We ran r²SCAN+rVV10 on Na/Ru(0001) (single adatom) (remark: this method missed its lab check on metal adatoms; the program warned about an electronic state) and found that its atomic adsorption energy with respect to the isolated atom (negative means binding) is -2.574 eV.
When K on Zn's site in wurtzite ZnO (P63mc) (charge -1, no free-carrier scattering, 1e20 defects/cm³, averaged over directions) is calculated with PBEsol (partly with r²SCAN force constants) + T-matrix and Boltzmann transport (remark: the same calculation in r2SCAN missed its lab check on dopants that give free carriers; the defect's scattering is probably a little low), the suppression of the phonon thermal conductivity at 300 K is 36 % and the added lattice thermal resistivity Δ(1/κL) at 300 K is 12 m K/kW.
We ran HSE06 hybrid DFT on an O vacancy near the interface of monoclinic HfO2(001) on amorphous SiO2 (0.6 Å into the amorphous SiO2 from interface 1, total charge +2, reaction: H in the O vacancy + H on a nearby anion → the vacancy + H2) (remark: one path at one site in one model; not checked against measurements) and found that its Ea (forward) is 0.58 eV, its energy of the transition state relative to the final state is 1.28 eV and its energy of the final state relative to the initial state is -0.71 eV.
We ran ωB97X-D3(BJ) on the Ga(C₂H₅)₂(CH₃O)···CH₃OH precursor complex on the gas-phase protolysis pathway to Ga(C₂H₅)(CH₃O)₂ + C₂H₆ (multiplicity = 1) and found that its ΔS(298 K, 1 bar) relative to separated reactants is -162.7 J/(mol K) and its sum of Hirshfeld charges on the atoms of the first reactant is -0.17 e.
When an isolated 2.34 nm thick (110) slab of purple gold (Fm-3m) (11-layer slab at 300 K, current in the [001] direction) is calculated with PBEsol + non-self-consistent spin-orbit coupling on rescaled r²SCAN geometries (remark: not checked against measurements), the ballistic conductance per unit width for a Fermi level shift of -0.2 eV is 16.6 G₀/nm, the ballistic conductance per unit width for a Fermi level shift of -0.1 eV is 14.7 G₀/nm, the ballistic conductance per unit width for a Fermi level shift of +0.1 eV is 13.3 G₀/nm and the ballistic conductance per unit width for a Fermi level shift of +0.2 eV is 14.0 G₀/nm.
When Al₀.₇₅Sc₀.₂₅N in the NaCl (B1) structure containing 4.17% calcium and 4.17% silicon on the metal sites (0 GPa, Al₃₂Sc₁₂Si₂Ca₂N₄₈ quasirandom supercell, single configuration) is calculated with DFT (PBEsol) (remark: not checked against measurements), the a-axis lattice constant is 4.199 Å.
When the product complex of the gas-phase silylation NbCp(CO)4 + SiH4 → Nb(SiH3)(CO)4 + CpH (singlet) is calculated with PBE0-D3(BJ)//ωB97X-D3(BJ) (remark: not checked against measurements), the enthalpy relative to the separated reactants at 298 K is 96.1 kJ mol⁻¹.
We ran HSE06 hybrid DFT on substitutional C paired with substitutional Bi (C_Si–Bi_Si) in silicon (global-minimum configuration found for each charge state) and found that its lowest principal elastic dipole moment at charge 0 (positive sign: defect expands the lattice) is -7.9 eV, its median of the three elastic dipole tensor eigenvalues for the defect with charge 0 (positive when the crystal tends to expand) is -7.9 eV and its maximum eigenvalue of the elastic dipole tensor Pij for q = 0 (positive = expansive) is 3.8 eV.
When interstitial O near the interface of orthorhombic Hf0.5Zr0.5O2(100) on amorphous SiO2 (4.8 Å into the amorphous SiO2 from interface 1, bonded to 2 Si at charge 0, bonded to 2 Si at charge -2) is calculated with HSE06 hybrid DFT (remark: one site in one model; a metastable level; the defect moves or rebonds away from this site; its depth differs with its charge; this method missed its lab check), the E(0/-1) − Ev, orthorhombic Hf₀.₅Zr₀.₅O₂ is 3.35 eV, the ε(0/-1) below the CBM of orthorhombic Hf₀.₅Zr₀.₅O₂ is 2.22 eV, the thermodynamic transition level ε(0/-1) relative to the valence band maximum of amorphous SiO₂ is 3.95 eV, the (0/-1) charge transition level below the CBM of amorphous SiO₂ is 3.53 eV, the E(-1/-2) − Ev, orthorhombic Hf₀.₅Zr₀.₅O₂ is 3.08 eV and the ε(-1/-2) below the CBM of orthorhombic Hf₀.₅Zr₀.₅O₂ is 2.49 eV.
We ran optB88-vdW//rev-vdW-DF2 on N adatom layer on RuAl(110) terminated by both Al and Ru atoms (surface cell area 1.01 nm²) (remark: not checked against measurements; the surface itself rearranges; at best metastable in rev-vdW-DF2; may be far too high, as forms that rebuild the surface were set aside) and found that its mean formation energy per adsorbate at 13.8 per nm², against N₂(g) is -0.19 eV.
We ran r2SCAN meta-GGA on interstitial O at the Σ5 (210)[001] symmetric tilt grain boundary in rock-salt TiN (ground-state solute position, one solute per 0.80 nm² of boundary) and found that its shortest O–Ti interatomic distance involving the solute is 1.78 Å, its net Bader charge of the O solute is -1.15 e and its Voronoi polyhedral volume of the O solute atom is 14.1 Å^3.
When one impact of a neutral 25 eV Ar atom on α-cristobalite SiO2(101) with 2.4 OSiMe3 and 2.4 OH per nm² (incident along the normal, on a line that passes 1.79 Å from H 0.4 Å above the top and 1.19 Å from H 0.1 Å below the top, slab at 0 K, depths below the host's highest atom, negative above it) is calculated with r²SCAN molecular dynamics (remark: the total energy wasn't well conserved; one trajectory, not a mean), the E_kin,slab(t = 38.1 fs) is 2.24 eV, the E_kin,slab(t = 44.5 fs) is 2.35 eV, the E_kin,slab(t = 61.5 fs) is 6.47 eV, the E_kin,slab(t = 83.7 fs) is 8.27 eV, the E_kin,slab(t = 158.7 fs) is 6.45 eV and the E_kin,slab(t = 259.2 fs) is 7.02 eV.
When the transition state of the gas-phase ligand exchange Ni(CH2CHCH2)Cp + In(CH3)3 → Ni(CH3)Cp + In(CH2CHCH2)(CH3)2 (singlet path) is calculated with ωB97X-D3(BJ), the breaking nickel–carbon bond distance is 2.31 Å, the MBO of the breaking Ni–C bond is 0.76, the breaking indium–carbon bond distance is 3.28 Å, the MBO of the breaking In–C bond is 0.04, the length of the forming Ni–C bond is 1.91 Å and the forming-bond Ni-C Mayer BO is 1.01.
When Ta(CH3)3Cl2 adsorbed on Al-terminated Al3Ta(110) precovered with 5.0 C2H5 per nm² (1.4 nm² cell) is calculated with rev-vdW-DF2, the net Bader charge of the adsorbate is 0.00 e, the adsorption-induced work function change is 0.01 eV and the top harmonic vibrational frequency of the adsorbed species is 3036 cm^-1.
We ran r2SCAN meta-GGA on oxygen vacancy (V_O) close to the interface between amorphous La₂O₃ and amorphous HfO₂ (5.2 Å from interface 2 in a-HfO₂, coordinated by 3 Hf) (remark: one site in one model; a metastable level in HSE06; the glass itself may hold the carrier; includes a wider rearrangement of the stack; not converged with the cell's size; the same calculation in HSE06 missed its lab check) and found that its thermodynamic transition level ε(+1/0) relative to the valence band maximum of amorphous La₂O₃ is 2.78 eV.
We ran r²SCAN+rVV10 on Mg-Ge co-doped wurtzite GaN with 8.33% Mg and 8.33% Ge on the cation sites (unstressed, one Ga₄₀Mg₄Ge₄N₄₈ SQS, uniform polarity inversion across the flat-layer hexagonal state) (remark: not checked against measurements) and found that its activation barrier for ferroelectric switching is 434.2 meV per formula unit, its energy of the polarization-reversed state with respect to the starting state, for a fixed dopant arrangement is 1.9 meV per formula unit and its Ps = ΔP/2 along the c axis is 133.4 μC/cm².